Computed values

[r2SCAN+rVV10] Mn/ML-WSe2 (single adatom) at 1.5% biaxial tension: minimum adatom–Se distance in the ground-state adsorption geometry = 2.63 Å, adatom height at the lowest-energy site, relative to the outermost atom of the clean surface = 1.72 Å, Bader charge at the most stable site = 0.63 e, adatom local spin magnetic moment, magnitude, by Hirshfeld analysis at the energetically most favourable site = 5.24 μB